1. Ti + Fe system (two neutral atoms in free space), pair energy minus the sum of the isolated-atom energies, lowest state found: scalar-relativistic CCSD(T) (remark: not checked against measurements) interaction energy at a separation of 0.6 Å 530.5 eV, interaction energy at a separation of 0.7 Å 278.3 eV, interaction energy at a separation of 0.8 Å 153.0 eV, interaction energy at a separation of 0.9 Å 86.87 eV, interaction energy at a separation of 1 Å 49.06 eV, interaction energy at a separation of 1.1 Å 26.27 eV
2. step in which adsorbed CH3C(C)CHC(CH3)CH2O and adsorbed O react to give adsorbed CH3C(C)CHC(CH3)CHO and adsorbed OH on Ru(10-11): harmonic transition-state theory on optB88-vdW//rev-vdW-DF2 (remark: the same calculation in rev-vdW-DF2 missed its lab check on barriers) log10 of the site-normalized forward rate constant in s⁻¹ at unit coverages, 200 °C -0.9, log10 of the site-normalized forward rate constant in s⁻¹ at unit coverages, 300 °C 1.7, log10 of the site-normalized forward rate constant in s⁻¹ at unit coverages, 400 °C 3.5, log10 of the site-normalized backward rate constant in s⁻¹ at unit coverages, 300 °C -0.4
3. MoO(OH)Br2(a) → MoO2Br2(a) + H(a) on the Si-terminated (112) face of the tetragonal polymorph of MoSi2: harmonic transition-state theory on r2SCAN+rVV10//rev-vdW-DF2 (remark: the same calculation in rev-vdW-DF2 missed its lab check on barriers; the surface itself rearranges; the saddle is mainly another motion than the bond's breaking; further bonds break past the saddle) lg(k_fwd/s⁻¹) at 200 °C 1.3, lg(k_fwd/s⁻¹) at 300 °C 3.3, lg(k_fwd/s⁻¹) at 400 °C 4.8, log10 of the site-normalized backward rate constant in s⁻¹ at unit coverages, 300 °C 2.2
4. wurtzite AlN co-doped with Mg (25% of cation sites) and Ta (12.5% of cation sites), (0001) growth plane, -1% biaxial strain, disorder represented by a single quasi-random Al30Mg12Ta6N48 supercell: r2SCAN+rVV10 mass density 4.417 g/cm3, effective frequency of polar phonons polarised perpendicular to c 622 cm⁻¹, effective polar optical phonon frequency parallel to the c axis 553 cm⁻¹
5. bare (101) surface of anatase TiO2, ordered monolayer of the sulfonic acid C8H18O3S (R-SO3H → RSO3* + H*, R = octyl, H* on a surface anion): rev-vdW-DF2 (remark: not checked against measurements; a small difference, which magnifies errors) ΔE_rxn per additional molecule for a coverage change from 2.58 to 3.45 nm⁻² (exothermic if negative) -2.2 eV, ΔE_rxn per additional molecule for a coverage change from 3.45 to 5.17 nm⁻² (exothermic if negative) -1.4 eV
6. SiCl2N(CH3)2(ads) → N(CH3)2(ads) + SiCl2(ads) on NiSi2(111) with Si termination: rev-vdW-DF2 (remark: not checked against measurements) reaction energy at infinite separation of the adsorbed species 0.14 eV
7. gas-phase dissociation GaMe(OEt)⁺ → Ga(OEt)⁺ + CH3: ωB97M-V//ωB97X-D3(BJ) (remark: not checked against measurements) fragmentation energy at 0 K 3.24 eV
8. Ni2B (dinickel boride) (I4/mcm, No. 140): TASK (remark: not checked against measurements) ρ₀λ product along a (constant mean free path approximation) 9.14 ×10⁻¹⁶ Ω m², c-axis ρ₀λ figure of merit in the constant-mean-free-path approximation 5.87 ×10⁻¹⁶ Ω m², (ρ₀λ)_avg, average over transport directions, constant mean free path 7.71 ×10⁻¹⁶ Ω m²
9. monoclinic zirconium(IV) oxide, molybdenum in an interstitial position: HSE06 hybrid DFT Mo–O nearest-neighbour bond length for charge +6 1.82 Å, Mo–O nearest-neighbour bond length for charge +5 1.87 Å, Mo–O nearest-neighbour bond length for charge +4 1.96 Å, Mo–O nearest-neighbour bond length for charge +3 2.03 Å, Mo–O nearest-neighbour bond length for charge +2 2.05 Å, Mo–O nearest-neighbour bond length for charge +1 2.09 Å
10. unimolecular decomposition SnH2(OH)2⁻ → H⁻ + SnH(OH)2 in vacuum: ωB97M-V//ωB97X-D3(BJ) (remark: not checked against measurements) fragmentation energy at 0 K 2.50 eV
11. rutile SnO2 (P42/mnm), S on O's site: DD-RSH-CAM S–O nearest-neighbour bond length for charge +6 1.51 Å, S displacement from the ideal lattice site, charge state +6 1.80 Å, S–O nearest-neighbour bond length for charge +4 1.58 Å, S displacement from the ideal lattice site, charge state +4 1.50 Å, S–Sn nearest-neighbour bond length for charge 0 2.32 Å, S displacement from the ideal lattice site, charge state 0 0.42 Å
12. isolated slab with 7 metal-atom layers built from bulk P21/c Hf0.5Zr0.5O2 in the (100) orientation, plane-by-plane Hf/Zr ordering, uncovered surfaces: PBEsol on r2SCAN+rVV10 geometries (remark: not checked against measurements) E_surf (mean of both faces) 1.92 J/m2, ΔE vs. bulk monoclinic (P21/c) 470.0 meV per cation, absolute difference in E_vac between the top and bottom surfaces 0.19 eV